Calculated properties

SmTc2Si2 (I4/mmm), (001) surface by r²SCAN => work function Φ 2.5 eV
Mo1 Si1 (210) (Pm-3m, #221) by r²SCAN => work function Φ 4.3 eV
Mn2Fe2AlB4 (Immm), (071) surface by PBEsol => work function Φ 5.0 eV
Fe4Ir (I4/m), (321) surface by r²SCAN => work function Φ 4.2 eV
Co1 Mn4 (10-14) (R-3m, #166) by r²SCAN => work function Φ 3.8 eV
Mn1 Zn2 (107) (I4/mmm, #139) by r²SCAN => work function Φ 4.1 eV
Al2 Si2 Y1 (0001) (P-3m1, #164) by r²SCAN => work function Φ 4.2 eV
Mg3Co2 (P4132), (110) surface by r²SCAN => work function Φ 3.5 eV
Fe1 Pt6 Tm1 (113) (P4/mmm, #123) by r²SCAN => work function Φ 4.8 eV
ScNi4Si2 (P42/mnm), (211) surface, no spin by r²SCAN => work function Φ 4.5 eV
MnFe5 (P63mc), (11-20) surface by r²SCAN => work function Φ 4.0 eV
N2 Sc1 Ta1 (10-11) (P6_3/mmc, #194) by r²SCAN => work function Φ 3.5 eV
Mn1 Ru3 (010) (Pmmn, #59) by r²SCAN => work function Φ 4.8 eV
LiCo2Si (Fm-3m), (331) surface, no spin by r²SCAN => work function Φ 3.8 eV
ordered PtIn1.5Al0.5 (011) (Ibam, #72) by r²SCAN => work function Φ 4.4 eV
Cr2 Ga4 Lu1 (001) (I4/mmm, #139) by PBEsol => work function Φ 4.0 eV